tetragonal CdF4Sr (space group #88) by HISS => V/N 14.8 Å^3/atom
In4GaPAs4 (space group R3m), +4.5% biaxial strain in the (0001) plane, other dimensions held by HISS => calculated band gap 0.43 eV
TiRuCuSn (space group I-4m2) by HSE => density of electronic states g(E) within roughly 0.2 eV on either side of the Fermi level 0.703 states/eV per atom, average band velocity magnitude at EF 2.451 10⁵ m/s
rhombohedral O2RbTl (space group #160) by GGA-PBEsol => V/N 16.7 Å^3/atom
monoclinic Bi2ClInTe4 (space group #12) by HSE => calculated band gap 1.13 eV
monoclinic S4SnW (space group #8) by rVV10 => density of electronic states g(E) within roughly 0.2 eV on either side of the Fermi level 0.347 states/eV per atom, Voigt–Reuss–Hill shear modulus 16.56 GPa, modulus of elasticity (Hill average) 42.69 GPa, Poisson's ratio (Voigt–Reuss–Hill average) 0.289
monoclinic Al5AsNb3 (space group #5) by r²SCAN => V/N 16.4 Å^3/atom
tetragonal CuMo3Ru2 (space group #123) by DFT-LDA => density of electronic states g(E) within roughly 0.2 eV on either side of the Fermi level 0.966 states/eV per atom
trigonal Ge2Si3Sn (space group #156) by r²SCAN => heat of formation 0.10 eV/atom
hexagonal AgMgSb (space group #186) by r²SCAN => density of electronic states g(E) within roughly 0.2 eV on either side of the Fermi level 0.105 states/eV per atom
orthorhombic Au6Hg2Pt3Zn (space group #35), +2% (100) biaxial strain by HSE => calculated band gap 0.00 eV
Ag4RhNi (space group I422) by optB86b-vdW => total magnetic moment per atom 0.17 μ_B/atom
trigonal HgMgSe4Zn2 (space group #156) by GGA-PBEsol => hole conductivity effective mass (directional harmonic mean) 0.178 m₀, Voigt–Reuss–Hill shear modulus 18.66 GPa, modulus of elasticity (Hill average) 50.31 GPa, single-crystal elastic constant C11 80.19 GPa, single-crystal elastic constant C12 42.49 GPa
monoclinic Br2Cl4CsInZn (space group #5) by DD-r2SCANH => calculated Eg^dir 6.505 eV
hexagonal AlAuN2Zr4 (space group #187) by r²SCAN => phonon-limited basal-plane resistivity at 300 K 28.89 micro-ohm cm, ρc (phonon-limited, 300 K) 95.36 micro-ohm cm, electron-phonon mass enhancement parameter λ 0.453, electron MFP at 300 K 5.769 nm
tetragonal As3CsMg4 (space group #123) by PBEsol+D3(BJ) => heat of formation -0.65 eV/atom
monoclinic Pb5S2SnTe4 (space group #6), -3.6% (100) biaxial strain by r²SCAN => energy relative to the unstrained structure 12.99 meV atom⁻¹, average in-plane stress (tensile positive) -1.958 GPa
monoclinic MgPbSn2Te4 (space group #10), +3% (001) biaxial strain by r²SCAN => lowest optical phonon frequency at Γ (imaginary shown as negative) -45.63 cm⁻¹
B3AlP3As (space group Amm2), at 1.5 GPa by OFR2 => density of electronic states g(E) within roughly 0.2 eV on either side of the Fermi level 0.022 states/eV per atom
tetragonal Au2InZr3 (space group #123) by PET-OMat-S (machine-learned potential) => heat of formation -0.47 eV/atom
fluorite CaF2, starting from the Immm structure by GGA-PBEsol => total energy relative to the CaF₂-type structure 0.000 meV atom⁻¹, Poisson's ratio (Voigt–Reuss–Hill average) 0.291, longitudinal wave speed cL in a polycrystal 6.626 km/s, polycrystalline transverse sound velocity 3.599 km/s, Debye temperature (elastic) 505.0 K [experimental value: Poisson's ratio 0.29 (cubic, polycrystal, 293 K), longitudinal speed of sound 6.674 km/s (fluorite, 295.5 K, Hill average of single-crystal constants, pulse ultrasonic), transverse speed of sound 3.62 km/s (fluorite), Debye temperature 470 K (calorimetric, fit at T near theta/2)]
orthorhombic N3NbTa2 (space group #46) by optB88-vdW => density of electronic states g(E) within roughly 0.4 eV on either side of the Fermi level 0.129 states/eV per atom
tetragonal Ge4Hf3Ta4Ti (space group #107) by AM05 (remark: doubtful: it includes the strain energy of another functional's geometry) => ΔE_mix vs. P4/nmm HfTaGe and P4/nmm TiTaGe 8.266 meV atom⁻¹
Si2Ge3C (space group Imm2) by TPSS => density of electronic states g(E) within roughly 0.2 eV on either side of the Fermi level 0.039 states/eV per atom
PtGe2 (space group Pnnm) by SG4 => density of electronic states g(E) within roughly 0.2 eV on either side of the Fermi level 0.369 states/eV per atom
trigonal C3SiTiW (space group #156) by optB88-vdW => V/N 12.3 Å^3/atom
monoclinic KLa2NbO6 (space group #12), +3% (010) biaxial strain by HSE => lattice parameter a 13.13 angstrom, b lattice parameter 5.710 angstrom, length of lattice vector c 9.171 angstrom, mass per unit volume 5.088 g/cm3, mean NN distance 2.138 angstrom, minimum first-shell distance around La 2.338 angstrom
orthorhombic N2ScY (space group #59), -0.75% (001) biaxial strain by N12 => energy relative to the unstrained structure 2.014 meV atom⁻¹, average in-plane stress (tensile positive) -3.186 GPa
cubic CuInY2 (space group #225) by r²SCAN (remark: without LO-TO splitting) => maximum zone-center phonon frequency (no LO-TO splitting) 153 cm⁻¹
trigonal Cd2S3Te3Zn4 (space group #156) by GGA-PBEsol (remark: without LO-TO splitting) => maximum zone-center phonon frequency (no LO-TO splitting) 319 cm⁻¹
orthorhombic FTeY (space group #63) by HSE => calculated band gap 2.17 eV
Ba2Rh4Ge2AsP (space group Amm2) by BLYP (remark: doubtful: it includes the strain energy of another functional's geometry) => heat of formation -0.77 eV/atom